DFT results

DFT (LDA) gives BaZrN2 (P4/nmm) a bulk modulus of 117 GPa.
the Wannier-Mott model (on r2SCAN's masses and permittivity) predicts that Ag2SnSe2S (Cmc21) (remark: by the Wannier-Mott model) has a computed binding energy of the exciton that the optical gap counts of 0.01 eV.